Simulation summary

Within an independent-particle absorption spectrum (r2SCAN, shifted to HSE06's gap), CdNb2O8Tl4 in No. 81 is found to have a theoretical blueshift of the optical absorption onset from the electronic band gap of 0.23 eV, a birefringence (λ = 589 nm) of 0.150 and an index of refraction n for 589 nm light of 2.02.
Within an independent-particle absorption spectrum (r2SCAN+rVV10, shifted to HSE06's gap), K8Pr6S12Se3 in No. 3 (remark: 4f levels left out) is found to have a theoretical blueshift of the optical absorption onset from the electronic band gap of 0.28 eV, a birefringence (λ = 589 nm) of 0.485 and an index of refraction n for 589 nm light of 2.42.
Within an independent-particle absorption spectrum (r2SCAN, shifted to HSE06's gap), O6Sc2W in No. 13 (gap: HSE06, wavelength: 589, thickness: 500) is found to have a theoretical blueshift of the optical absorption onset from the electronic band gap of 0.07 eV, an index of refraction n for 589 nm light of 2.28 and a birefringence (λ = 589 nm) of 0.104.
Within an independent-particle absorption spectrum (r2SCAN, shifted to HSE06's gap), As2Si7Zn in No. 119 is found to have a theoretical blueshift of the optical absorption onset from the electronic band gap of 0.83 eV, a birefringence (λ = 589 nm) of 0.113 and an index of refraction n for 589 nm light of 3.71.
Within an independent-particle absorption spectrum (r2SCAN, shifted to G0W0's gap), LiLuMg18S4Se16 in No. 83 is found to have a theoretical blueshift of the optical absorption onset from the electronic band gap of 1.12 eV, a birefringence (λ = 589 nm) of 0.007 and an index of refraction n for 589 nm light of 2.35.
CuHoO3 in No. 62 was studied in r2SCAN+U (remark: 4f levels left out), where its theoretical blueshift of the optical absorption onset from the electronic band gap equals 0.12 eV, its birefringence (λ = 589 nm) equals 0.252 and its index of refraction n for 589 nm light equals 2.22.